crystal, space group, functional, remark, net spin moment [Bohr magnetons per atom]
orthorhombic Hf3P2S2, "Cmmm, #65", DFT-PBEsol, -, 0.0
monoclinic Ga15V47TiBC16, "Pm, #6", DFT-r2SCAN, -, 0.0
tetragonal GaNi2Co2, "I4/mmm, #139", DFT-r2SCAN, -, 0.0
orthorhombic ScGd3O6, "Cmc2_1, #36", DFT-r2SCAN, the magnetic order is undecided, 0.0
tetragonal ordered Hf0.25Ti0.75O2, "P-4m2, #115", r2SCAN+U, -, 0.0
orthorhombic Al2CuCsS4, "Ima2, #46", DFT-r2SCAN, -, 0.0
tetragonal GaCuSi2P4, "I-42m, #121", DFT-r2SCAN, -, 0.0
rhombohedral Ni7Yb3B2, "R-3m, #166", DFT-r2SCAN, -, 0.0
tetragonal OsV4, "P4_2/mmc, #131", DFT-r2SCAN, -, 0.0
monoclinic ordered Ge0.075Si0.925C, "Cm, #8", r2SCAN+rVV10, -, 0.0
cubic Zr2SiN4, "Fd-3m, #227", DFT-r2SCAN, -, 0.0
tetragonal Ir3Sc2Ca4O4, "I4/mmm, #139", DFT-r2SCAN, -, 0.0
Ca3HfZn10, Immm, DFT-r2SCAN, -, 0.0
cubic calcium nitride, "Ia-3, #206", DFT-r2SCAN, -, 0.0
tetragonal ordered Cd0.5Zn0.5SiP2, "I-4, #82", DFT-HSE06, -, 0.0
rhombohedral SnB2O4, "R-3, #148", DFT-r2SCAN, -, 0.0